Simulation summary

## N interstitial at the coincidence-lattice interface between Al3Sc(111) and Ru(0001), 0.87 nm² of interface per solute atom, supercell with 3:13 surface cells, rotation angle 16.1°, in-plane strains in Ru of 2.7% and 2.7%
RPBE results
remark: not checked against measurements; an idealized interface, with no sites tried inside the Ru
lowest segregation energy relative to an interstitial site in bulk Al3Sc (negative = favored): -0.59 eV

## substitutional I atom in the top layer of Ir(111), optimized geometry has I off its nominal site
RPBE on rescaled rev-vdW-DF2 geometries results
remark: the same calculation in rev-vdW-DF2 missed its lab check on pure metals; metastable, as the impurity lies lower away from the site
substitution energy ΔE_sub (I source: HI gas minus 0.5 H2, Ir sink: solid Ir): 0.14 eV
energy of the impurity at this site relative to the same kind of site 4.4 Å deep (negative means more stable here): -4.78 eV

## C + Se system (two neutral atoms in free space), lowest-energy state found, with respect to the isolated atoms
scalar-relativistic PBE0 results
remark: not checked against measurements
interaction energy ΔE_int at 0.4 Å: 843.2 eV
interaction energy ΔE_int at 0.45 Å: 602.6 eV
interaction energy ΔE_int at 0.5 Å: 440.4 eV
interaction energy ΔE_int at 0.6 Å: 250.4 eV
interaction energy ΔE_int at 0.7 Å: 152.1 eV
interaction energy ΔE_int at 0.8 Å: 94.23 eV

## gas-phase reaction GeCl2(NMe2)2 → GeCl(NMe2)2 + Cl
a collision-limit estimate on CCSD(T)//PBE0-D3(BJ) results
remark: not checked against measurements
upper-bound log10 k(p→∞) at 200 °C, with k in s⁻¹: -26.3
upper-bound log10 k(p→∞) at 300 °C, with k in s⁻¹: -18.6
upper-bound log10 k(p→∞) at 400 °C, with k in s⁻¹: -13.2

## the gas-phase dissociative electron attachment e⁻ + InH2(OEt) → InH2⁻ + OEt
ωB97M-V//ωB97X-D3(BJ) results
remark: not checked against measurements; a structure keeps a stray imaginary mode
thermodynamic threshold energy at 0 K: 1.92 eV

## diamond cubic Si, point defect H_i, charge 0, spin 1/2, about D3d symmetry, nucleus: Si with 4 Si at 2.35 to 2.36 Å, 5.69 Å from the atom with the most spin, mean of 6 alike
r2SCAN on HSE06 geometries results
remark: this charge is never the stable one; probably depends on the cell's size; the isotropic part lacks core polarization
²⁹Si isotropic hf coupling (Axx + Ayy + Azz)/3: -25.7 MHz
anisotropic ²⁹Si hyperfine constant b (A∥ = a + 2b): -0.91 MHz

## Pca2₁ ZrO2 with 6.25% Sc on cation sites, compensated by vacancies on 1.56% of O sites, (111) layer under equibiaxial strain of -2%, one Zr30Sc2O63 special quasi-random cell, domain-wall-free switching with interchange of spacer and polar sublayers
HSE06 on r2SCAN+rVV10 geometries results
calculated band gap Eg (at the transition state): 5.24 eV

## rutile SnO2 in P42/mnm, Mn on Sn's site, in its lowest form at each charge
DD-r2SCAN results
remark: the supercell may bias an open shell's anisotropy; not checked against measurements
rate of change of formation energy with (001) in-plane biaxial tensile strain at charge 0: 121 meV/%
strain derivative of the defect formation energy under uniaxial tension along [100], charge state 0: 24 meV/%

## CaSi in Cmcm, interstitial Ca
RPBE results
remark: not checked against measurements
defect formation energy (effective), E_f^eff, for the on-stoichiometry crystal at 300 °C: 3.74 eV

## bare (110) face of RuAl, surface Al atom (bonded to 6 Ru and 4 Al, and to Cl of the adsorbate; level with the adsorbate-free surface's top heavy atom) beside reacted SiH2Cl2 (split into ClSi (on Ru), 2 × H (on Ru) and Cl (on Al and Ru)), surface coverage 1.00 nm⁻²
r2SCAN ΔSCF on r2SCAN+rVV10 geometries results
remark: its lab check passed, but had no case like this; its calibration, in a metal, may not carry over; other products may be lower
Al 2p3/2 core-electron binding energy (CEBE) from EF on a scale anchored to one measured line: 72.64 eV

## Si on Hf's site in a stack of amorphous HfO2 between Pt(111) electrodes, 3.2 Å from the electrode's outer plane at interface 1, in the amorphous HfO2, at a site bonded to 6 O, 9.9×10¹³ per cm²
LAK results
remark: one site in one model; another form of the defect shifts it differently; run without spin; only its sign was checked against measurements
electron Schottky barrier shift (positive if the effective work function rises): 0.49 eV

## Ta at the Cu Σ3 (112)[1-10] symmetric tilt GB (fcc), 1 solute atom per 0.63 nm²
PBEsol results
remark: only its sign in r2SCAN was checked against measurements
change in Griffith work of interfacial separation per solute atom (Rice-Wang, negative if embrittling), solute at the energetically preferred site on either fracture surface: 0.17 eV

## gaseous BH2(OH), name: hydroxyborane
binary-encounter-Bethe (BEB) theory on Hartree-Fock orbitals with an ωB97M-V threshold results
remark: not checked against measurements
Maxwellian-averaged ionization rate coefficient at an electron temperature of 2 eV: 4.2e-17 m³/s
Maxwellian-averaged ionization rate coefficient at an electron temperature of 3 eV: 4.6e-16 m³/s
Maxwellian-averaged ionization rate coefficient at an electron temperature of 5 eV: 3.9e-15 m³/s
Maxwellian-averaged ionization rate coefficient at an electron temperature of 10 eV: 2.4e-14 m³/s

## rutile TiO2 with 1 Ti replaced by Al and 1 by Ta in a supercell of 8 formula units, most stable configuration found, (101)-oriented film pseudomorphic on SnO2, P1 symmetry, axes of the ideal rutile cell
PBEsol on r2SCAN+rVV10 geometries results
remark: this method missed its lab check; for one orientation of the dopants
high-frequency dielectric constant along a: 5.85
ε∞ (E ∥ b): 5.79
clamped-ion dielectric constant in the c direction: 7.23

## bare Ru(0001), reaction Hf(OtBu)4 → C16H35HfO4* + H* (by C-H scission; Hf(OtBu)4 = tetrakis(tert-butoxo)hafnium) at a full inhibitor layer of butanal (bound by butanal → C4H7O* + ½ H2; 3.8 per nm²), 1.57 nm² cell, gas at 10 Pa
transition-state theory on r2SCAN+rVV10 results
remark: not checked against measurements; assumes that the H is carried off; the inhibitors move aside, over an unknown barrier; with estimated vibrations
log10 of the net rate per site in s⁻¹ at 150 °C, ignoring competing reactions: -13.0
log10 of the net rate per site in s⁻¹ at 250 °C, ignoring competing reactions: -11.6
log10 of the net rate per site in s⁻¹ at 350 °C, ignoring competing reactions: -10.6

## MoSi2, surface step with line direction [3-31] on the (110) plane, C11b structure, unreconstructed, one layer high, from the vicinal (3 2 -3) surface with terraces 5.6 Å wide, for the Mo atom with 6 neighbours within 3.13 Å
PBEsol results
displacement u⊥ from the bulk lattice site (normal to the vicinal plane, positive outwards): -0.13 Å
average bond length change relative to bulk: -3.4 %
centre of the occupied d band (εd − EF): -2.20 eV